Simulation summary

When YH2S2Cl in P2_1/m, no. 11 is calculated with AM05, the conduction-band effective mass is 0.78 mₑ.
We ran r2SCAN+D3(BJ)-ATM on BiTaSe4 in I4_1/a, no. 88 and found that its conduction-band effective mass is 0.48 mₑ.
When NaAgCdSnO4 in I-4, no. 82 is calculated with r2SCAN, the conduction-band effective mass is 0.25 mₑ.
When Pb2Nb2O7 in Cmc2_1, no. 36 is calculated with PBEsol, the conduction-band effective mass is 1.16 mₑ.
When Zn6TiO8 in Fm-3m, no. 225 is calculated with PBEsol, the conduction-band effective mass is 0.24 mₑ.
When CsMg4PAs2 in P4/mmm, no. 123 is calculated with r2SCAN+D3(BJ), the conduction-band effective mass is 0.36 mₑ.
We ran r2SCAN on CdHg4Zn3S8 in R3m and found that its conduction-band effective mass is 0.09 mₑ.
We ran r2SCAN on LuRhH6 in R-3m, no. 166 and found that its conduction-band effective mass is 0.50 mₑ.